Simulation summary

orthorhombic AuPd5Y2 (Pbam) by DFT (r2SCAN) -> volume-normalised absorption cross-section of a small spherical particle in water over 400–700 nm 9.2 μm²/μm³, volume-normalised absorption cross-section of a small spherical particle in water over 700–1350 nm 2.6 μm²/μm³
orthorhombic Ag11Sr3 (Immm) by DFT (r2SCAN) -> volume-normalised absorption cross-section of a small spherical particle in water over 400–700 nm 36 μm²/μm³, volume-normalised absorption cross-section of a small spherical particle in water over 700–1350 nm 3.8 μm²/μm³
tetragonal PdNi3La2Sb4 (P-4m2) by DFT (r2SCAN) -> volume-normalised absorption cross-section of a small spherical particle in water over 400–700 nm 17 μm²/μm³, volume-normalised absorption cross-section of a small spherical particle in water over 700–1350 nm 7.1 μm²/μm³
orthorhombic Mn2CrB6 (Immm) by DFT (r2SCAN) -> volume-normalised absorption cross-section of a small spherical particle in water over 400–700 nm 8.0 μm²/μm³, volume-normalised absorption cross-section of a small spherical particle in water over 700–1350 nm 2.4 μm²/μm³
orthorhombic Zn4AuCa (Cmcm) by DFT (r2SCAN) -> volume-normalised absorption cross-section of a small spherical particle in water over 400–700 nm 17 μm²/μm³, volume-normalised absorption cross-section of a small spherical particle in water over 700–1350 nm 2.2 μm²/μm³
cubic IrCo2Fe (Fm-3m) by DFT (r2SCAN) -> volume-normalised absorption cross-section of a small spherical particle in water over 400–700 nm 12 μm²/μm³, volume-normalised absorption cross-section of a small spherical particle in water over 700–1350 nm 5.2 μm²/μm³
orthorhombic AlNb3Ta2 (Cmmm) by DFT (r2SCAN) -> volume-normalised absorption cross-section of a small spherical particle in water over 400–700 nm 15 μm²/μm³, volume-normalised absorption cross-section of a small spherical particle in water over 700–1350 nm 3.8 μm²/μm³
Mg2Ag7Sn2 (C2/m) by DFT (r2SCAN) -> volume-normalised absorption cross-section of a small spherical particle in water over 400–700 nm 15 μm²/μm³, volume-normalised absorption cross-section of a small spherical particle in water over 700–1350 nm 4.0 μm²/μm³
hexagonal InCoZr (P-62m) by DFT (r2SCAN) -> volume-normalised absorption cross-section of a small spherical particle in water over 400–700 nm 11 μm²/μm³, volume-normalised absorption cross-section of a small spherical particle in water over 700–1350 nm 3.3 μm²/μm³
Mg2Au9 (C2/m) by DFT (r2SCAN) -> volume-normalised absorption cross-section of a small spherical particle in water over 400–700 nm 27 μm²/μm³, volume-normalised absorption cross-section of a small spherical particle in water over 700–1350 nm 1.8 μm²/μm³
tetragonal AgPt3Ni2 (P4/mmm) by DFT (r2SCAN) -> volume-normalised absorption cross-section of a small spherical particle in water over 400–700 nm 15 μm²/μm³, volume-normalised absorption cross-section of a small spherical particle in water over 700–1350 nm 3.3 μm²/μm³
tetragonal Sn3Ag4MgSr2 (P-4m2) by DFT (r2SCAN) -> volume-normalised absorption cross-section of a small spherical particle in water over 400–700 nm 24 μm²/μm³, volume-normalised absorption cross-section of a small spherical particle in water over 700–1350 nm 7.0 μm²/μm³